At the HISS level, the vacancy-Sr pair (v_O–Sr_Hf) in baddeleyite-type hafnia (3-fold Hf-coordinated O site, mean distance 2.08 Å, total magnetic moment 1 μB for q = +1 and 0 μB for q = 0) (remark: one charge is never the lowest (negative U); the host itself traps this carrier about as well; this method missed its lab check) shows a transition level above valence band (+1/0) of 1.02 eV and a transition level below conduction band (+1/0) of 5.56 eV. At the r2SCAN level, an O vacancy holding one H in amorphous In-Ti oxide (In:Ti = 5:1) (charge +1, with H bonded to In at 1.95 Å, In at 2.05 Å, and 2.52 Å from the nearest O) (remark: a learned potential made the glass; this method's wavenumbers just missed their lab check) shows a highest harmonic wavenumber of H of 1262 cm-1 and a Bader charge of H of -0.47 e. According to G0W0@ωB97X-D3(BJ)//ωB97X-D3(BJ), gaseous SiFBr3 (name: tribromofluorosilane) (remark: not checked against measurements) has a binding energy of occupied level 9 (counted from the highest, with levels of like energy grouped) of 24.7 eV, a binding energy of occupied level 10 (counted from the highest, with levels of like energy grouped) of 25.7 eV and a binding energy of occupied level 11 (counted from the highest, with levels of like energy grouped) of 38.0 eV. At the r²SCAN + T-matrix level, a H dopant on an O site in periclase (magnesia) (net charge +1 e) (remark: not checked against measurements; the defect's scattering is probably a little low; a charged defect's resonance can depend on the cell's size) shows a lowest resonant phonon-scattering frequency (sharp or broad, from the scattering phase shifts) of 11 THz. According to rev-vdW-DF2//r²SCAN+rVV10, NF3 adsorbed on Si(110), with one H on each top Si atom (coverage 0.80 per nm², intact) (remark: not checked against measurements; at best metastable, as a reacted form is lower in r2SCAN+rVV10) has an adsorption energy (negative if bound) of -0.13 eV. At the r²SCAN on HSE06 geometries level, a complex of interstitial H and a vanadium dopant on a Si site in 4H-silicon carbide (4H polytype, charge +1, spin 1/2, on the quasi-cubic site of Si, about C1 symmetry, nucleus: Si with 4 C at 1.85 to 1.95 Å and 1 V at 2.62 Å, 2.62 Å from the atom with the most spin) shows a net spin on the atom (in its Voronoi cell) of 0.018 electrons. At the HSE06 level, the Zn-Si pair (Zn_Ga–Si_Ga) in 3C-gallium(III) phosphide (ground-state configuration in each charge state) (remark: not checked against measurements) shows a lowest principal value of the elastic dipole (positive if it expands the crystal) (charge 0) of -2.7 eV, a middle principal value of the elastic dipole (positive if it expands the crystal) (charge 0) of -2.5 eV and a highest principal value of the elastic dipole (positive if it expands the crystal) (charge 0) of -2.3 eV. At the rev-vdW-DF2//r²SCAN+rVV10 level, RuCp2 adsorbed on α-quartz SiO2(10-10) with 7.6 vicinal silanols per nm² (associative (non-dissociative) adsorption at 0.76 nm⁻²) (remark: the same calculation in r2SCAN+rVV10 missed its lab check) shows an adsorption energy (negative if bound) of -0.51 eV. According to G0W0@ωB97X-D3(BJ)//ωB97X-D3(BJ), gaseous LaCl2(NMe2) (name: dichloro(dimethylamido)lanthanum) (remark: not checked against measurements) has a binding energy of occupied level 19 (counted from the highest, with levels of like energy grouped) of 27.9 eV. According to r2SCAN, a Ga dangling bond (backed by three N) with added NH2 near the interface of Al2SiO5 on GaN(0001) (distance from interface 1 0.8 Å, within GaN, (0001) Ga-face in contact with Al2SiO5) (remark: one site in one model; shallow levels aren't counted; a lower structure may be missing; the passivant also bonds to other atoms; its depth differs with its charge) has a stable charge with the Fermi level at the VBM of GaN of 2 e and a stable charge with the Fermi level at the CBM of GaN of 0.00 e. At the PBEsol ΔSCF on HSE06 geometries level, a Si atom (bonded to 3 Si at 2.39 to 2.44 Å; 0.0 Å from the defect's centre; 0.2 Å into the Si from the Si/SiO2 interface at the channel's upper face) at a Si dangling bond (backed by three Si) (charge -1; 0.2 Å into the Si from the Si/SiO2 interface at the channel's upper face) in a stack of ZrO2 on SiO2/Si(001) (remark: atoms' shifts narrowly missed their lab check; one small model of the interface; the frozen core made Si's shifts 12% too large in test molecules) shows a core-level Si 2p binding-energy shift (relative to the mean line inside the Si without the defect) of -1.04 eV, an initial-state part of the Si 2p shift (relative to the mean line inside the Si without the defect) of -1.00 eV and a final-state (screening) part of the Si 2p shift (relative to the mean line inside the Si without the defect) of -0.04 eV. According to r2SCAN, the nearest metal to an H on metal at an O vacancy holding two H (charge 0) in amorphous indium-gallium oxide (1:5 In:Ga) (remark: such values missed their lab check; a learned potential made the glass; some sites include a lasting rearrangement of the glass) has a size of the quadrupole coupling C_Q of ⁷¹Ga (mean over 16 sites where that is Ga) of 22.1 MHz, a size of the quadrupole coupling C_Q of ⁷¹Ga (lowest of 16 sites where that is Ga) of 10.5 MHz, a size of the quadrupole coupling C_Q of ⁷¹Ga (highest of 16 sites where that is Ga) of 34.2 MHz, a scatter (1σ) of the size of the quadrupole coupling C_Q of ⁷¹Ga (over 16 sites where that is Ga) of 7.4 MHz, a size of the quadrupole coupling C_Q of ⁷¹Ga (mean over the 5 sites where it's bonded to 3 O and 1 H) of 23.6 MHz and a size of the quadrupole coupling C_Q of ⁷¹Ga (mean over the 10 sites where it's bonded to 4 O and 1 H) of 20.5 MHz.